Simulation summary

1. Sb in R3̄m, initial structure: P21/m: PBE+D3(BJ) crystal density 7.054 g/cc, average nearest-neighbor distance 3.060 Å, a 4.315 Å, length of lattice vector c 5.332 Å, minimum nearest-neighbour distance for Sb 3.060 Å [experiment: Sb (hex, R-3m): density 6.697 g/cm³]
2. CdSnO₃ in R32, (0001) plane strained biaxially by +3%, remaining dimensions unchanged: PBEsol (remark: doubtful: the gap is so narrow that the bands may be inverted) harmonic mean of the directional hole effective masses 2.079 m_e
3. Co₃Au₃Sn₂ in P6̄m2: PBE N(E) within ~0.2 eV of E_F 1.080 states/eV per atom, spin polarization P close to the Fermi level -59.23 %, largest local spin magnetic moment μ_spin 1.155 μB
4. SrPbTi₂O₆ in Pmm2, uniaxial strain ε = +1.2% along [010]: PBE (remark: doubtful) average electron effective mass 0.93 m_e
5. CaVAsBr in Pmm2: PBEsol N(E) within ~0.2 eV of E_F 0.472 states/eV per atom, average band velocity magnitude at E_F 2.784 10⁵ m/s, spin polarization P close to the Fermi level 99.65 %, largest local spin magnetic moment μ_spin 2.377 μB
6. Cs₂AgAuI₃Cl₃ in Amm2, 33% unlike-species pairs, Amm2 ordering: PET-OMat-S+D3(BJ) (machine-learned potential) volume per atom 35.3 A^3/atom
7. PdAuAg₆ in P4/mmm, -2.4% (001) biaxial strain: vdW-DF-cx N(E) within ~0.2 eV of E_F 0.203 states/eV per atom
8. CoCu in P63/mmc, +0.8% uniaxial strain along [1-100]: PBE N(E) within ~0.2 eV of E_F 0.988 states/eV per atom, average band velocity magnitude at E_F 3.212 10⁵ m/s, spin polarization P close to the Fermi level -65.24 %, largest local spin magnetic moment μ_spin 1.572 μB
9. Cu₂V₄O₁₁ in C2/m: PBE volume per atom 11.5 A^3/atom
10. SnGeSi2O8 in Cmm2: AM05 harmonic mean of the directional hole effective masses 1.417 m_e
11. HFeO₂ in Pmn2₁: PBEsol net magnetic moment μ 0.25 Bohr magnetons per atom
12. Ag2ZnO2 in P21/c: PBE average Ag-site bond length (first coordination sphere) 2.463 Å